Formula & Space group & System & Method & Remark & Result \\
\hline
gas-phase dissociative electron attachment e⁻ + Pt(MeCp)HMe2 → Pt(MeCp)HMe + CH3⁻ & - & - & PBE0-D3(BJ)//ωB97X-D3(BJ) & not checked against measurements & thermochemical threshold Eth(0 K) 2.36 eV \\
Ge(111) whose top-layer Ge atoms each carry one F & - & etch step (*Ge)3GeF + H2O(g) → (*Ge)2GeF(OH) + *GeH (H2O breaking the Ge-Ge back bond), A = 1.25 nm² per surface cell & ωB97M-V//r²SCAN+rVV10 & not checked against measurements & adsorption energy E_ads prior to reaction, with negative values for exothermic adsorption -0.59 eV; ΔE_rxn (separated reactants → product) 0.50 eV \\
layered hexagonal phase of Zn0.67Mg0.33O with indium on 12.5% of the cation sites and a compensating cation-vacancy concentration of 6.25% of those sites, constrained to stay flat & - & stress-free, Zn23Mg16In6O48 SQS supercell, one configuration & r²SCAN+rVV10 & - & mean Bader charge on Zn atoms 1.30 e; mean Bader charge on Mg atoms 1.74 e; mean Bader charge on In atoms 1.87 e; mean Bader charge on O atoms -1.44 e \\
bare CoSi2(111), ending in a Si-Co-Si trilayer & - & surface Si atom (bonded to 4 Co, and to Hf of the adsorbate; 1.5 Å below the adsorbate-free surface's top heavy atom) beside intact adsorbed HfCp(NMe2)3, coverage 0.91 per nm² & r²SCAN ΔSCF on r²SCAN+rVV10 geometries & its lab check passed, but had no case like this; partly dissociated, with a bond stretched by over 18% & Si 2p3/2 core-level binding energy relative to EF (calibrated against one experimental peak) 99.36 eV; binding energy offset of the silicon 2p3/2 photoemission peak from the substrate's own peak -0.03 eV; Si 2p3/2 BE shift from the substrate line (initial-state part only) 0.02 eV; Si 2p3/2 XPS shift due to final-state effects, measured from the substrate's own peak -0.05 eV \\
hydroxylated monoclinic ZrO2(001) surface (7.5 bridging OH/nm²) & - & C atom (in C9H21O3Ti; bonded to 3 H and C; one of 6 alike) of the adsorbed product of the step O-H* + Ti(OiPr)4 → O-Ti(OiPr)3* + iPrOH, at a coverage of 0.93/nm² & HSE06 ΔSCF on r²SCAN+rVV10 geometries & not checked against measurements; the product may have lower forms & core-level C 1s binding-energy shift (relative to C bonded to 3 H and C in gaseous Ti(OiPr)4) -0.44 eV \\
m-HfO2 & - & lanthanum–lithium defect pair (La(Hf)–Li(i)), lowest-energy configuration for each charge state & r²SCAN & not checked against measurements & charge-state transition level (+1/0) referenced to the VBM 0.04 eV; pressure derivative of the (+1/0) level position above the valence-band maximum -5 meV/GPa; d[EC − ε(+1/0)]/dP 10 meV/GPa \\
silanol-terminated SiO2 (α-cristobalite, (101) face) with 4.9 single ≡Si–OH sites per nm² & - & Cl atom (in Cl3V; bonded to V) of the adsorbed product of the step O-H* + VCl4 → O-VCl3* + HCl, at a coverage of 0.61/nm² & PBEsol ΔSCF on r²SCAN+rVV10 geometries & its lab check passed, but had no case like this; the product may have lower forms & Cl 2p3/2 binding energy (referenced to the vacuum level of the adsorbate-free surface, calibrated to one measured line) 204.20 eV \\
the reaction Al(CH3)ClF* → AlClF* + CH3* on Al/Ru-terminated RuAl(110) & - & - & harmonic transition-state theory on rev-vdW-DF2 & this method missed its lab check on barriers & log10(k1/s⁻¹), forward step, T = 200 °C 10.6; log10(k1/s⁻¹), forward step, T = 300 °C 10.9; log10(k1/s⁻¹), forward step, T = 400 °C 11.2; log10(k_rev/s⁻¹) at 300 °C, per site at unit coverages 10.0; log10 of the reactive sticking probability at 300 °C 0.0 \\
pristine tungsten (110) substrate & - & C atom (bonded to H, 2 C and Ru; one of 2 alike) of intact adsorbed tricarbonyl(1,3-cyclohexadiene)ruthenium, at a coverage of 0.88/nm² & PBEsol ΔSCF on r²SCAN+rVV10 geometries & its lab check passed, but had no case like this; partly dissociated, with a bond stretched by over 18% & C 1s core-level binding energy relative to EF (calibrated against one experimental peak) 284.30 eV \\
NH2/H-terminated Si(100)-(2×1) (one of each per dimer, all NH2 on the same side of the dimer row) & - & F atom (bonded to Si of the surface; one of 3 alike) of reacted NF3 (split into N (on Si) and 3 × F (on Si)), at a coverage of 0.85/nm² & r²SCAN on r²SCAN+rVV10 geometries & other products may be lower & ground-state Bader charge of F -0.86 e; F Bader charge (core-hole state, incl. hole charge) -0.04 e; number of electrons gained by the adsorbate on core-hole formation from Bader analysis, which overestimates the charge transfer 0.20; initial-state F 1s CLS range over like atoms (max − min) 0.48 eV \\
pristine TiN (100) facet & - & Cl atom (in Cl2P; bonded to P, and to Ti of the surface; one of 2 alike) of reacted PCl3 (split into Cl2P (on Ti) and Cl (on Ti)), at a coverage of 0.86/nm² & r²SCAN ΔSCF on r²SCAN+rVV10 geometries & not checked against measurements; other products may be lower & Cl 2p3/2 binding energy shift relative to Cl bonded to P in gas-phase PCl3 (work function of the adsorbate-free surface added) -4.10 eV; Cl 2p3/2 BE shift, initial-state part (adsorbate-free surface WF added, reference: Cl bonded to P in gas-phase PCl3) -1.52 eV; Cl 2p3/2 BE shift due to final-state effects, referenced to Cl bound to P in PCl3 vapor (WF of the adsorbate-free surface added to the BE) -2.58 eV \\
the reaction Ti(N(CH3)2)2Cl2(g) + 2 SiH3N(CH3)2(g) → TiSi2(s) + 4 CH3NCH2(g) + 4 H2(g) + 2 HCl(g) & - & - & r²SCAN+rVV10//rev-vdW-DF2 & this method missed its lab check, putting depositions too far uphill & E_elec(products) − E_elec(reactants) 7.91 eV; free energy change of the reaction at 200 °C, 1 bar of each gas 2.85 eV; free energy change of the reaction at 300 °C, 1 bar of each gas 1.97 eV; free energy change of the reaction at 400 °C, 1 bar of each gas 1.08 eV \\
HfSiO4 & I41/amd & Fe on Hf's site, charge -2, spin 2, about D2d symmetry, nucleus: Si with 4 O at 1.60 to 1.64 Å, 3.6 Å from the atom with the most spin, mean of 4 alike & r²SCAN on HSE06 geometries & the isotropic part lacks core polarization & ²⁹Si isotropic hyperfine coupling constant -2.86 MHz; silicon-29 dipolar hyperfine coupling constant (A∥ − A_iso)/2 -0.46 MHz \\
H interstitial in amorphous Sn-Zn-O (Sn:Zn = 2:1) & - & electron chemical potential at the CBM, ½H2 as the reservoir & DD-PBE0 & a learned potential made the glass; not checked against measurements; some of its traps are shallow in r2SCAN, and may ionise in a larger cell & std. dev. of formation energy over sites, q = -1 0.60 eV \\
zinc-blende Si0.5Ge0.5 & No. 216 & substitutional manganese impurity at the silicon site (MnSi), an ordered alloy, charge -1, spin 2, about Cs symmetry, nucleus: Ge with 3 Si at 2.36 to 2.40 Å and 1 Mn at 2.47 Å, 2.47 Å from the atom with the most spin, mean of 2 alike & r²SCAN on HSE06 geometries & may be spin-contaminated & spin density integrated over the atom's Voronoi cell -0.029 electrons \\
(110) face of GaP, otherwise bare & - & reaction AsH2C(CH3)3(g) + CH3* → AsHC(CH3)3* + CH4(g) (exchange with a surface group; the molecule's H atom bonds to the surface group's C atom, and the rest of the molecule stays on the surface) at a surface Ga atom, H* on a neighboring P, 1.25 nm² periodic cell & rev-vdW-DF2//r²SCAN+rVV10 & not checked against measurements & Ea (from the adsorbed state) 1.58 eV; transition state energy ETS referenced to the non-interacting reactants 0.66 eV; reverse barrier height measured from the adsorbed product state 1.53 eV \\